Computed values

1. monoclinic Ta2FeSi2 [C2/m]: r2SCAN meta-GGA elastic constant C44 151 GPa, elastic constant C55 133 GPa, elastic constant C66 147 GPa, elastic constant C15 7.0 GPa, elastic constant C25 1.7 GPa, elastic constant C35 17.5 GPa
2. tetragonal Ru2AlGe [P4/mmm]: r2SCAN meta-GGA elastic constant C11 390 GPa, elastic constant C12 170 GPa, elastic constant C13 147 GPa, elastic constant C33 412 GPa, elastic constant C44 109 GPa, elastic constant C66 134 GPa
3. triclinic C12H10Br2N2Zn [P-1]: r2SCAN+rVV10 elastic constant C44 5.4 GPa, elastic constant C55 5.7 GPa, elastic constant C66 5.9 GPa, elastic constant C14 0.5 GPa, elastic constant C15 0.8 GPa, elastic constant C16 -1.2 GPa
4. monoclinic Cs3CoCl7 [P2_1/c]: r2SCAN+U+rVV10 elastic constant C11 37.7 GPa, elastic constant C12 13.1 GPa, elastic constant C13 10.2 GPa, elastic constant C22 27.6 GPa, elastic constant C23 18.7 GPa, elastic constant C33 25.7 GPa
5. orthorhombic ScZrAg [Cmcm]: r2SCAN meta-GGA elastic constant C44 15.5 GPa, elastic constant C55 31.6 GPa, elastic constant C66 43.5 GPa
6. TiNi4Ge [C2/m]: r2SCAN meta-GGA elastic constant C44 64.8 GPa, elastic constant C55 53.9 GPa, elastic constant C66 74.3 GPa, elastic constant C15 37.2 GPa, elastic constant C25 -37.4 GPa, elastic constant C35 6.4 GPa
7. orthorhombic SrMg4Ni [Pmma]: r2SCAN meta-GGA elastic constant C44 30.8 GPa, elastic constant C55 19.8 GPa, elastic constant C66 33.3 GPa
8. orthorhombic diiron boride [Fddd]: r2SCAN meta-GGA elastic constant C44 145 GPa, elastic constant C55 126 GPa, elastic constant C66 119 GPa
9. rhombohedral Bi6WO12 [R-3]: r2SCAN meta-GGA elastic constant C11 101 GPa, elastic constant C12 43.4 GPa, elastic constant C13 35.5 GPa, elastic constant C33 191 GPa, elastic constant C44 26.4 GPa, elastic constant C14 14.6 GPa
10. tetragonal Sr2Ag3Ga4Al [P-4m2]: r2SCAN meta-GGA elastic constant C11 103 GPa, elastic constant C12 27.8 GPa, elastic constant C13 52.6 GPa, elastic constant C33 95.3 GPa, elastic constant C44 30.5 GPa, elastic constant C66 22.4 GPa
11. monoclinic C4H13Cl2N5O2 [C2/c]: r2SCAN+rVV10 elastic constant C46 3.9 GPa
12. monoclinic Zr2RhGa3 [Cm]: r2SCAN meta-GGA elastic constant C11 226 GPa, elastic constant C12 107 GPa, elastic constant C13 82.9 GPa, elastic constant C22 198 GPa, elastic constant C23 114 GPa, elastic constant C33 199 GPa
13. tetragonal Fe2Ir3Zn [P4/mmm]: r2SCAN meta-GGA elastic constant C11 329 GPa, elastic constant C12 214 GPa, elastic constant C13 194 GPa, elastic constant C33 332 GPa, elastic constant C44 143 GPa, elastic constant C66 151 GPa
14. triclinic ZnGa2Te3Se [P1]: r2SCAN+rVV10 elastic constant C45 -0.3 GPa, elastic constant C46 -0.2 GPa, elastic constant C56 0.6 GPa
15. La2MoO4(SeO3)2 [P-1]: r2SCAN meta-GGA elastic constant C45 4.6 GPa, elastic constant C46 1.9 GPa, elastic constant C56 6.3 GPa
16. triclinic La4Cu6MnS10 [P-1]: r2SCAN meta-GGA elastic constant C44 45.0 GPa, elastic constant C55 35.1 GPa, elastic constant C66 45.9 GPa, elastic constant C14 0.7 GPa, elastic constant C15 2.6 GPa, elastic constant C16 -2.1 GPa
17. orthorhombic CsSmGeS4 [P2_12_12_1]: r2SCAN+rVV10 elastic constant C44 10.8 GPa, elastic constant C55 6.7 GPa, elastic constant C66 14.8 GPa
18. trigonal Y3Cu2Zn [P-3m1]: r2SCAN meta-GGA elastic constant C11 122 GPa, elastic constant C12 47.9 GPa, elastic constant C13 44.4 GPa, elastic constant C33 126 GPa, elastic constant C44 34.7 GPa, elastic constant C14 -2.9 GPa
19. hexagonal CrNb4S8 [P6_3/mmc]: r2SCAN meta-GGA elastic constant C11 212 GPa, elastic constant C12 56.9 GPa, elastic constant C13 29.6 GPa, elastic constant C33 127 GPa, elastic constant C44 57.3 GPa
20. rhombohedral Y8GeSe4S3 [R-3m]: r2SCAN meta-GGA elastic constant C11 150 GPa, elastic constant C12 43.8 GPa, elastic constant C13 60.6 GPa, elastic constant C33 131 GPa, elastic constant C44 69.7 GPa, elastic constant C14 -25.7 GPa
21. orthorhombic WMo5 [Cmmm]: r2SCAN meta-GGA elastic constant C11 506 GPa, elastic constant C12 170 GPa, elastic constant C13 168 GPa, elastic constant C22 450 GPa, elastic constant C23 223 GPa, elastic constant C33 451 GPa
22. rhombohedral Nb3W2Mo2 [R-3m]: r2SCAN meta-GGA elastic constant C11 361 GPa, elastic constant C12 175 GPa, elastic constant C13 199 GPa, elastic constant C33 333 GPa, elastic constant C44 114 GPa, elastic constant C14 -28.0 GPa
23. triclinic Ti2O(PO4)2 [P-1]: r2SCAN meta-GGA elastic constant C24 10.7 GPa, elastic constant C25 5.9 GPa, elastic constant C26 21.4 GPa, elastic constant C34 9.3 GPa, elastic constant C35 37.5 GPa, elastic constant C36 8.7 GPa
24. half-Heusler LiInGe [F-43m]: r2SCAN meta-GGA elastic constant C11 98.5 GPa, elastic constant C12 26.3 GPa, elastic constant C44 45.6 GPa
25. orthorhombic WMo2NiB3 [Cmcm]: r2SCAN meta-GGA elastic constant C11 553 GPa, elastic constant C12 244 GPa, elastic constant C13 208 GPa, elastic constant C22 565 GPa, elastic constant C23 175 GPa, elastic constant C33 590 GPa
26. orthorhombic YTeO3(NO3) [Cmce]: r2SCAN+rVV10 elastic constant C11 172 GPa, elastic constant C12 7.6 GPa, elastic constant C13 26.0 GPa, elastic constant C22 48.8 GPa, elastic constant C23 20.9 GPa, elastic constant C33 72.7 GPa
27. triclinic C18H10F12I2N2 [P-1]: r2SCAN+rVV10 elastic constant C44 12.6 GPa, elastic constant C55 7.8 GPa, elastic constant C66 10.9 GPa, elastic constant C14 7.0 GPa, elastic constant C15 -5.3 GPa, elastic constant C16 -4.8 GPa
28. RbTaSBr4 [C2]: r2SCAN+rVV10 elastic constant C44 14.6 GPa, elastic constant C55 8.0 GPa, elastic constant C66 13.3 GPa, elastic constant C15 0.5 GPa, elastic constant C25 2.0 GPa, elastic constant C35 -4.4 GPa
29. triclinic Gd3Lu5O12 [P1]: r2SCAN meta-GGA elastic constant C24 0.5 GPa, elastic constant C25 0.6 GPa, elastic constant C26 -8.9 GPa, elastic constant C34 1.0 GPa, elastic constant C35 0.8 GPa, elastic constant C36 8.6 GPa
30. V3Rh2Pt [Imma]: r2SCAN meta-GGA elastic constant C11 307 GPa, elastic constant C12 160 GPa, elastic constant C13 199 GPa, elastic constant C22 403 GPa, elastic constant C23 165 GPa, elastic constant C33 293 GPa
31. β-MgCl2 [P-3m1]: r2SCAN+rVV10 elastic constant C11 77.6 GPa, elastic constant C12 19.7 GPa, elastic constant C13 7.5 GPa, elastic constant C33 24.6 GPa, elastic constant C44 5.9 GPa, elastic constant C14 -1.7 GPa
32. Cs2GeP4O13 [P-1]: r2SCAN meta-GGA elastic constant C24 1.6 GPa, elastic constant C25 2.6 GPa, elastic constant C26 -11.6 GPa, elastic constant C34 4.7 GPa, elastic constant C35 0.9 GPa, elastic constant C36 -0.6 GPa